formula, symmetry, system, method, remark, result
two-atom system of uncharged He and Ta in free space, -, "pair energy minus the sum of the isolated-atom energies, lowest state found", scalar-relativistic CCSD(T), "not checked against measurements; lacks spin-orbit coupling, which matters here", interaction energy (3.25 Å apart) 0.037 eV
CH3C(CH2)C(CH3)CH3 on the Ru/Si-terminated CsCl-type RuSi(110) surface, -, -, rev-vdW-DF2, -, shortest bond from adsorbate C to surface Ru 2.22 Å; longest C-C bond length within the adsorbate 1.52 Å
"Mo (110), bare", -, "inhibitor layer of methanesulfonic acid (bound by MeSO3H → CH3SO3* + ½ H2), 1.54 nm² surface unit cell", optB88-vdW//r2SCAN+rVV10, r2SCAN+rVV10 missed its lab check on layers' densities and losses, reaction energy per added molecule (from 0 to 0.7 per nm²) -2.60 eV; reaction energy per added molecule (from 0.7 to 1.3 per nm²) -2.62 eV; reaction energy per added molecule (from 1.3 to 2 per nm²) -2.67 eV; reaction energy per added molecule (from 2 to 2.6 per nm²) -2.54 eV; reaction energy per added molecule (from 2.6 to 3.3 per nm²) -2.62 eV; reaction energy per added molecule (from 3.3 to 3.9 per nm²) -2.71 eV
bare Cu(111), -, "reaction SiMe3(NEt2) → SiMe3* + NEt2* (SiMe3(NEt2) = (diethylamino)trimethylsilane), 0.88 nm² cell, gas at 10 Pa", transition-state theory on r2SCAN+rVV10, "this method missed its lab check on sticking probabilities; crowded by its periodic images; the product can fall back, so it assumes a further step that takes 1 s; with estimated vibrations", "log10 of the net rate per site in s⁻¹, ignoring competing reactions (150 °C) -12.2; log10 of the net rate per site in s⁻¹, ignoring competing reactions (250 °C) -10.1; log10 of the net rate per site in s⁻¹, ignoring competing reactions (350 °C) -8.8; log10 of the net rate per site in s⁻¹, ignoring competing reactions (450 °C) -9.2"
gas-phase reaction SiMe3(OMe) → SiMe2(OMe) + Me, -, -, PBE0-D3(BJ), -, Si-C distance to the leaving ligand in the reactant 1.871 Å; total Wiberg-Mayer bond order to the leaving ligand 0.85; relaxed force constant of the bond that breaks 284 N/m; Bader charge on the leaving ligand in the reactant -0.71 e; electronic dissociation energy to unrelaxed fragments 428 kJ/mol
LaAuAl, "Pnma, No. 62", "structure optimized with r2SCAN, axes chosen so that a > c > b", PBEsol + Boltzmann transport with a constant relaxation time, the same calculation in r2SCAN missed its lab check on Hall coefficients for a constant mean free path, ordinary weak-field Hall coefficient at 295 K (negative if electron-like) (field along a) 3.14 ×10⁻¹⁰ m³/C; ordinary weak-field Hall coefficient at 295 K (negative if electron-like) (field along b) -3.32 ×10⁻¹⁰ m³/C; ordinary weak-field Hall coefficient at 295 K (negative if electron-like) (field along c) 2.44 ×10⁻¹⁰ m³/C; ordinary weak-field Hall coefficient at 295 K (negative if electron-like) (averaged over directions) 0.751 ×10⁻¹⁰ m³/C
a-InGaO (In:Ga = 1:1), -, "Ga atom (neighbours O at 1.81, 1.85 and 1.94 Å; nearest metal Ga at 2.97 Å; 1.79 Å from the defect) with the most spin in its sphere at an O vacancy holding two H (charge +1; as H2; the missing O was bonded to 1 In and 2 Ga; nearest metals Ga at 1.8 Å, In at 2.1 Å, Ga at 3.0 Å, Ga at 3.0 Å and Ga at 3.2 Å)", r2SCAN, a learned potential made the glass; it may ionize in a larger cell; this form is never the stable one in HSE06, net s spin on the atom (in its PAW sphere) 0.095 electrons; net p spin on the atom (in its PAW sphere) 0.088 electrons; net d spin on the atom (in its PAW sphere) 0.004 electrons
amorphous AlN, -, "one Ne atom, at one cell's bottleneck, in a ring of 4 Al and 4 N atoms, centred 1.66 Å from the nearest atom of the undisturbed glass, closest contact Ne to Al 2.02 Å", PBE0-D3(BJ) on r2SCAN+rVV10 geometries, not checked against measurements; a learned potential made the glass; bonds of the glass change, "barrier to permeation (highest point of the easiest path through the glass, relative to the free gas) 4.19 eV; barrier to diffusion (highest point of the easiest path through the glass, relative to the lowest site) 3.47 eV"
tetragonal TaNi3, -, -, r2SCAN + SOC + Boltzmann transport, the same calculation in r2SCAN missed its lab check, phonon-limited resistivity at 295 K (along a) 8.81 μΩ cm; phonon-limited resistivity at 295 K (along c) 11.9 μΩ cm; phonon-limited resistivity at 295 K (averaged over directions) 9.65 μΩ cm
β-Si3N4(0001) surface with 6.0 NH2/nm² and 6.0 NH/nm², -, "reaction N-H* + SiH4 → N-SiH3* + H2 (first ligand exchange), surface cell area 1.50 nm²", transition-state theory on ωB97M-V//r2SCAN+rVV10, r2SCAN+rVV10 missed its lab check on barriers, "log10 of the rate of crossing the barrier in s⁻¹ (from the gas at 1 Torr, per free site, 100 °C) -15.1; log10 of the rate of crossing the barrier in s⁻¹ (from the gas at 1 Torr, per free site, 200 °C) -11.4; log10 of the rate of crossing the barrier in s⁻¹ (from the gas at 1 Torr, per free site, 300 °C) -9.0; log10 of the rate of crossing the barrier in s⁻¹ (from the gas at 1 Torr, per free site, 400 °C) -7.3; log10 of the rate constant of crossing the barrier in s⁻¹ (from the adsorbed state, 100 °C) -8.7; log10 of the rate constant of crossing the barrier in s⁻¹ (from the adsorbed state, 200 °C) -4.5"
Y adatom on free-standing 1L 1H-TaS2 with one V_Ta point defect, -, -, RPBE on rev-vdW-DF2 geometries, the same calculation in r2SCAN+rVV10 missed its lab check, "binding energy (at its deepest site, against the free atom, positive if bound) 8.95 eV; energy relative to the free atom (at the transition state for passing through) -7.35 eV; energy relative to an adatom on the pristine sheet (at its deepest site) -3.08 eV; energy relative to an adatom on the pristine sheet (at the transition state for passing through) -1.48 eV"
"methylated amorphous SiO2 (a model of SiOCH), with 2.8 Si-CH3 and 1.4 OH per nm², carrying the product of O-H* + Ru(PhEt)(Et-chd) → O-Ru(PhEt)(Et-chd·H)*", -, "reaction Ru(PhEt)(Et-chd·H)* + H2 → Ru(Et-chd·H)(H2)* + PhEt (with further changes of bonds), 1.45 nm² surface unit cell", HSE06-D3(BJ)//r2SCAN+rVV10, not checked against measurements; a structure isn't fully relaxed; one patch of a glass that a learned potential made; other bonds change too; the slab may have a lower form, reaction energy (from the separated reactants to the adsorbed products) -0.28 eV; reaction energy (from the separated reactants to the separated products) 0.33 eV; desorption energy of the gaseous product 0.61 eV
4H-carborundum, "P6_3mc, No. 186", "F on the C site adjacent to a vacant C site (F_{C}–Va_{C}), 4H, q = +3, C1 defect symmetry", HSE06 at r2SCAN's lattice, -, bond length F-Si (the shortest at the defect) 1.834 Å
"a-InGaZnO4 (low density, 5.53 g/cc)", -, "O atom (neighbours Ga at 1.80 Å (which has 4 O), Zn at 2.06 Å (4 O), In at 2.17 Å (6 O)), quenched structure 1, no defects, broadening of 1 eV, energy axis shifted so the ZnO peak matches experiment", r2SCAN with half a core hole, such values missed their lab check; a learned potential made the glass, onset of the O K-edge absorption (where the cross-section reaches 0.25 Mb) 531.67 eV; centroid of the O K-edge absorption (over 528 to 548 eV) 538.51 eV; peak energy of the O K-edge absorption (1st of 3 peaks) 534.7 eV; peak energy of the O K-edge absorption (2nd of 3 peaks) 538.5 eV; peak energy of the O K-edge absorption (3rd of 3 peaks) 544.9 eV
"acidic Si–N hydrolysis (cluster: Si(NH2)3-N(CH3)SiH3, model for: SiCN, etchant: aq. H3O⁺)", -, "microsolvated by 3 extra waters, 1 mol/L etchant, associative route", ωB97M-V/SMD//B3LYP-D4, this method missed its lab check, electronic energy of the sixth intermediate relative to the separated reactants (adduct) -167.5 kJ/mol; electronic energy of the seventh transition state relative to the separated reactants (Si-N breaks) -149.9 kJ/mol; electronic energy of the product complex relative to the separated reactants -230.8 kJ/mol
otherwise clean GaN(10-10), -, "reaction C2H5* → H* + C2H4(g) (β-hydride elimination; the group's β H atom goes to a surface Ga atom that is two bonds from its site) at two bonded surface atoms (Ga-C2H5 and N-H), 1.32 nm² cell", HSE06-D3(BJ)//r2SCAN+rVV10, not checked against measurements, "reaction energy (to the separated products) 2.39 eV; reaction energy (to the adsorbed products, before desorption) 1.45 eV; desorption energy of the gaseous product 0.95 eV"